| Crystal | Symmetry | Theory | Remark | Elastic constant C11 [GPa] | Elastic constant C12 [GPa] | Elastic constant C13 [GPa] | Elastic constant C33 [GPa] | Elastic constant C44 [GPa] |
|---|---|---|---|---|---|---|---|---|
| In<sub>3</sub>P<sub>2</sub> | P-3m1 | SOGGA11 | doubtful: the cell is unstable against strain in DFT | 61.71 | 88.55 | 47.86 | 42.99 | 33.48 |
| AlNiCu<sub>4</sub> | P4/mmm | SevenNet-l3i5 (machine-learned potential) | doubtful: the cell is unstable against strain in DFT | 121.8 | 139.0 | 127.7 | 152.1 | 64.57 |